{"compound": "β-Si3N4(0001) covered with NH2 (6.0 nm⁻²) and NH (6.0 nm⁻²)", "system": "band of the N-H stretch of weakly hydrogen-bonded NH bonded to two Si (one mode per cell) at the reacting site after the step N-H* + SiH2I2 → N-SiH2I* + HI, 1.5 nm² cell", "method": "DFT-PBEsol", "remark": "such values missed their lab check in r2SCAN+rVV10; the product may have lower forms", "harmonic wavenumber [cm-1]": 3321}
{"compound": "OH-terminated amorphous SiO2 (4.1 OH nm⁻²)", "system": "band of the rock of CH3 bonded to C (mixed with the rock of CH3 bonded to N; the 2nd highest in wavenumber of 4 such; 4 modes per cell) at the reacting site after the step O-H* + Hf(NEtMe)4 → O-Hf(NEtMe)3* + HNEtMe, 1.5 nm² cell", "method": "r2SCAN+rVV10", "remark": "such values missed their lab check in r2SCAN+rVV10; one small patch, and a learned potential made the glass; the product may have lower forms", "harmonic wavenumber (intensity-weighted mean) [cm-1]": 1082, "harmonic wavenumber with D in place of H [cm-1]": 882}
{"compound": "otherwise H-covered Si(110)", "system": "band of the bend of H bonded to Ge and Si (the higher in wavenumber of 2 such; one mode per cell) at the reacting site after the step GeH3* → GeH* + H2(g) (at two bonded surface atoms (Si-GeH3 and Si-H)), 1.3 nm² cell", "method": "rev-vdW-DF2", "remark": "the product may have lower forms", "harmonic wavenumber [cm-1]": 766}
{"compound": "AlN", "system": "Ge(Al)–Si(Al) pair, charge 0, Cs symmetry, local vibrational mode: the only one, mainly a stretch of N-Si", "method": "HSE06 at r2SCAN's lattice", "harmonic wavenumber [cm-1]": 975}
{"compound": "adsorbate-free (0001) surface of the α polymorph of Al2O3", "system": "band of the C-H stretch of CH3 bonded to N (the highest in wavenumber of 3 such; one mode per cell) at the reacting site after the step SiMe3(NMe2) → SiMe3* + NMe2*, 1.4 nm² cell", "method": "rev-vdW-DF2", "remark": "such values missed their lab check in r2SCAN+rVV10; the product may have lower forms", "harmonic wavenumber [cm-1]": 2973}
{"compound": "hydroxylated monoclinic HfO2(-111) with terminal and bridging OH densities of 2.3 and 2.3 nm⁻² respectively", "system": "band of the bend of OH bonded to two Hf (the lower in wavenumber of 2 such; 2 modes per cell) at the reacting site before the step O-H* + Hf(OMe)4 → O-Hf(OMe)3* + MeOH, 1.3 nm² cell", "method": "r2SCAN+rVV10", "remark": "such values missed their lab check in r2SCAN+rVV10", "harmonic wavenumber (intensity-weighted mean) [cm-1]": 936, "harmonic wavenumber with D in place of H [cm-1]": 679}
{"compound": "β-Ga2O3", "system": "C(O), charge +4, at a 4-fold site of Ga and a 3-fold site of O, C1 symmetry, local vibrational mode: the 3rd highest of 3 found about its light atoms, mostly of atoms other than the defect's C", "method": "PBEsol at r2SCAN's lattice", "remark": "its lab check passed, but had no case like this; further local modes may be missing", "harmonic wavenumber (80-site cell, one k-point) [cm-1]": 1052}
{"compound": "bixbyite In2O3", "system": "C(O)–N(O) pair, charge +3, C1 symmetry, local vibrational mode: the 2nd highest of 7", "method": "HSE06 at r2SCAN's lattice", "remark": "its lab check passed, but had no case like this", "harmonic wavenumber [cm-1]": 1270}
{"compound": "Ge(100)-(2×1), with one H on each dimer atom", "system": "band of the bend of GeH bonded to three Ge (2 modes per cell) at the reacting site before the step Ge-H* + SiMe3(NMe2) → Ge-NMe2* + SiHMe3, 1.3 nm² cell", "method": "r2SCAN+rVV10", "harmonic wavenumber (intensity-weighted mean) [cm-1]": 555, "harmonic wavenumber with D in place of H [cm-1]": 396}
{"compound": "4H-SiC", "system": "Cl(C)–H(i) pair, 4H polytype, charge +2, Cs symmetry, local vibrational mode: the highest of 3, mainly a stretch of Si-H", "method": "PBEsol at r2SCAN's lattice", "remark": "the structure may be metastable in r2SCAN", "harmonic wavenumber [cm-1]": 2182}
{"compound": "gaseous NHCl⁻", "system": "singlet, anion of: chlorohydridonitrogen", "method": "ωB97X-D3(BJ)", "harmonic wavenumber (mode 1 of 3 in ascending order) [cm-1]": 567, "harmonic wavenumber (mode 2 of 3 in ascending order) [cm-1]": 1264, "harmonic wavenumber (mode 3 of 3 in ascending order) [cm-1]": 3379}
{"compound": "gaseous GeOI2⁻", "system": "doublet, anion of: diiodooxogermanium", "method": "ωB97X-D3(BJ)", "harmonic wavenumber (mode 1 of 6 in ascending order) [cm-1]": 55, "harmonic wavenumber (mode 2 of 6 in ascending order) [cm-1]": 139, "harmonic wavenumber (mode 3 of 6 in ascending order) [cm-1]": 141, "harmonic wavenumber (mode 4 of 6 in ascending order) [cm-1]": 203, "harmonic wavenumber (mode 5 of 6 in ascending order) [cm-1]": 226, "harmonic wavenumber (mode 6 of 6 in ascending order) [cm-1]": 893}
{"compound": "InGaZnO4", "space_group": "P2/m", "system": "Al on Ga's site next to interstitial O, Ga and Zn ordered in rows, charge 0, Cs symmetry, local vibrational mode: the highest of 2, mainly a stretch of O-O", "method": "HSE06 at r2SCAN's lattice", "remark": "its lab check passed, but had no case like this", "harmonic wavenumber [cm-1]": 1078}
{"compound": "ZnO", "system": "H(i), charge +1, C3v symmetry, local vibrational mode: the 2nd highest of 3, a bend or wag of H across its bond to O, 2-fold degenerate", "method": "HSE06 at r2SCAN's lattice", "harmonic wavenumber [cm-1]": 640}
{"compound": "zinc-blende ZnS(110) with 1 ML of H2S (one per surface Zn), one-third dissociated into SH and H", "system": "band of the rock of SH2 bonded to Zn (mixed with the wag of SH2 bonded to Zn; the higher in wavenumber of 2 such; one mode per cell), 1.2 nm² cell", "method": "rev-vdW-DF2", "harmonic wavenumber [cm-1]": 657}